When substitutional rhenium on an molybdenum site in a-MoN (sample mean, one value per site) is calculated with PBEsol on r2SCAN geometries (remark: not checked against measurements; a learned potential made the glass), the energy of substitution with Re and Mo chemical potentials taken from the bulk elements is 1.03 eV.
We ran BEEF-vdW on rescaled rev-vdW-DF2 geometries on one Cu dopant at a first-layer Ti lattice site of the Ti(0001) slab (remark: the same calculation in rev-vdW-DF2 missed its lab check on pure metals; magnetic, but relaxed without spin) and found that its E_sub (Cu replacing Ti, solid Cu and Ti as references) is -0.48 eV and its segregation energy relative to the equivalent site 4.5 Å below the surface (negative if this site is favored) is -0.56 eV.
When substitutional zirconium on an ruthenium site in a-Ru72B28 (sample mean, one value per site) is calculated with PBEsol on r2SCAN geometries (remark: not checked against measurements; a learned potential made the glass), the energy of substitution with Zr and Ru chemical potentials taken from the bulk elements is -0.97 eV.
We ran r2SCAN+rVV10 on rescaled rev-vdW-DF2 geometries on one Cu dopant at a first-layer Ru lattice site of the Ru(10-11) slab (remark: the same calculation in rev-vdW-DF2 missed its lab check on pure metals) and found that its E_sub (Cu replacing Ru, solid Cu and Ru as references) is -0.14 eV and its segregation energy relative to the equivalent site 4.4 Å below the surface (negative if this site is favored) is -1.02 eV.
When one tin atom incorporated substitutionally on the silicon sublattice of tetragonal MoSi2 at 4.5 Å below the Mo/Si-terminated (110) surface is calculated with rev-vdW-DF2 (remark: this method missed its lab check on pure metals), the formation energy of substitutional Sn on the Si site (relative to bulk solid α-Sn and Si) is 1.99 eV.
We ran BEEF-vdW on rescaled rev-vdW-DF2 geometries on the Rh_Ti defect 0.4 Å beneath the Si/Ti-terminated (210) surface of TiSi (in the b < c < a setting) (remark: the same calculation in rev-vdW-DF2 missed its lab check on pure metals) and found that its E_sub (Rh replacing Ti, solid Rh and Ti as references) is -0.13 eV and its segregation energy relative to the equivalent site 5.1 Å below the surface (negative if this site is favored) is -1.26 eV.
We ran DFT (r2SCAN) on substitutional zirconium on an palladium site in a-Pd80Si20 (sample mean, one value per site) (remark: not checked against measurements; a learned potential made the glass) and found that its energy of substitution with Zr and Pd chemical potentials taken from the bulk elements is -1.39 eV.
When Ru_Ti in C49-TiSi2(021) (Si termination, site depth 1.3 Å) (cell axes ordered a < c < b) is calculated with RPBE on rescaled rev-vdW-DF2 geometries (remark: the same calculation in rev-vdW-DF2 missed its lab check on pure metals; the real surface would probably be partly covered by its own adatoms), the E_sub (Ru replacing Ti, solid Ru and Ti as references) is 0.98 eV and the segregation energy relative to the equivalent site 4.5 Å below the surface (negative if this site is favored) is -0.64 eV.
We ran r2SCAN+rVV10 on rescaled rev-vdW-DF2 geometries on Pd in place of one N atom 4.3 Å below the TiN(100) surface (remark: the same calculation in rev-vdW-DF2 missed its lab check on pure metals) and found that its E_f(Pd_N) with μ_Pd from bulk Pd and μ_N = E(NH3, g) − 3/2 E(H2) is 6.53 eV.
When substitutional zirconium on an hafnium site in a-Hf41Si11N48 (sample mean, one value per site) is calculated with DFT (r2SCAN) (remark: not checked against measurements; a learned potential made the glass), the energy of substitution with Zr and Hf chemical potentials taken from the bulk elements is -0.07 eV.
When Ti substituting for one Al atom at a depth of 2.9 Å in Al-terminated NiAl(100) is calculated with r2SCAN+rVV10 on rescaled rev-vdW-DF2 geometries (remark: the same calculation in rev-vdW-DF2 missed its lab check on pure metals; the clean slab may be magnetic), the E_sub (Ti replacing Al, solid Ti and Al as references) is 0.43 eV.
We ran RPBE on r2SCAN geometries on substitutional yttrium on an molybdenum site in a-Mo2C (sample mean, one value per site) (remark: not checked against measurements; a learned potential made the glass) and found that its energy of substitution with Y and Mo chemical potentials taken from the bulk elements is 0.94 eV.
We ran PBEsol on r2SCAN geometries on substitutional beryllium on an tantalum site in a-Ru50Ta50 (sample mean, one value per site) (remark: not checked against measurements; a learned potential made the glass; only 2 sites gave a value) and found that its energy of substitution with Be and Ta chemical potentials taken from the bulk elements is 0.66 eV.
We ran RPBE on r2SCAN geometries on substitutional rhenium on an tantalum site in a-Ta50Si20N30 (sample mean, one value per site) (remark: not checked against measurements; a learned potential made the glass) and found that its energy of substitution with Re and Ta chemical potentials taken from the bulk elements is 1.23 eV.
When Sb at one N site 4.8 Å deep in the N-terminated ε-TaN(10-11) slab is calculated with BEEF-vdW on rescaled rev-vdW-DF2 geometries (remark: the same calculation in rev-vdW-DF2 missed its lab check on pure metals), the ΔE_sub, N replaced by Sb, references gaseous SbH3 − 3/2 H2 (for Sb) and gaseous NH3 − 3/2 H2 (for N) is 8.26 eV.
When Mg in place of one Si atom 0.4 Å below the Sc-terminated ScSi(010) surface (axes c < a < b) is calculated with RPBE on rescaled rev-vdW-DF2 geometries (remark: the same calculation in rev-vdW-DF2 missed its lab check on pure metals), the E_sub (Mg replacing Si, solid Mg and Si as references) is 1.72 eV and the segregation energy relative to the equivalent site 5.4 Å below the surface (negative if this site is favored) is -0.57 eV.
When Pd substituting for one Si atom in the outermost atomic layer of Si-terminated Mo3Si(110) is calculated with BEEF-vdW on rescaled rev-vdW-DF2 geometries (remark: the same calculation in rev-vdW-DF2 missed its lab check on pure metals), the E_sub (Pd replacing Si, solid Pd and Si as references) is 1.19 eV and the segregation energy relative to the equivalent site 3.2 Å below the surface (negative if this site is favored) is -0.32 eV.
When Ti in place of one Mo atom 5.2 Å below the Mo(111) surface is calculated with RPBE on rescaled rev-vdW-DF2 geometries (remark: the same calculation in rev-vdW-DF2 missed its lab check on pure metals), the E_sub (Ti replacing Mo, solid Ti and Mo as references) is -0.53 eV.
We ran BEEF-vdW on rescaled rev-vdW-DF2 geometries on H in place of one Si atom in the top plane of the Ni/Si-terminated NiSi(010) surface (axes b < a < c, H sits at the side of the vacancy, whose formation is included) (remark: the same calculation in rev-vdW-DF2 missed its lab check on pure metals) and found that its E_f(H_Si) with μ_H = ½ E(H2, g) and μ_Si from bulk Si is 0.53 eV and its segregation energy relative to the equivalent site 5.0 Å below the surface (negative if this site is favored) is -1.07 eV.
We ran DFT (r2SCAN) on substitutional zirconium on an nickel site in a-Ni50Zr50 (sample mean, one value per site) (remark: not checked against measurements; a learned potential made the glass; only 2 sites gave a value) and found that its energy of substitution with Zr and Ni chemical potentials taken from the bulk elements is 1.84 eV.
When H substituting for one Al atom at a depth of 1.1 Å in Al-terminated Al3Ti(110) (H off-centre in the vacancy, vacancy formation energy included) is calculated with rev-vdW-DF2 (remark: this method missed its lab check on pure metals), the E_f(H_Al) with μ_H = ½ E(H2, g) and μ_Al from bulk Al is 1.69 eV and the segregation energy relative to the equivalent site 4.0 Å below the surface (negative if this site is favored) is -0.27 eV.
We ran PBEsol on r2SCAN geometries on substitutional gallium on an molybdenum site in a-MoN (sample mean, one value per site) (remark: not checked against measurements; a learned potential made the glass) and found that its energy of substitution with Ga and Mo chemical potentials taken from the bulk elements is 1.50 eV.
When one niobium atom incorporated on the aluminum sublattice of CoAl at 2.1 Å below the Al/Co-terminated (110) face is calculated with BEEF-vdW on rescaled rev-vdW-DF2 geometries (remark: the same calculation in rev-vdW-DF2 missed its lab check on pure metals), the E_sub (Nb replacing Al, solid Nb and Al as references) is 0.57 eV and the segregation energy relative to the equivalent site 4.1 Å below the surface (negative if this site is favored) is -0.42 eV.
We ran r2SCAN+rVV10 on rescaled rev-vdW-DF2 geometries on Sc_Ta in Al3Ta(110) (Al-terminated, site depth 4.0 Å) (remark: the same calculation in rev-vdW-DF2 missed its lab check on pure metals) and found that its E_sub (Sc replacing Ta, solid Sc and Ta as references) is 0.10 eV.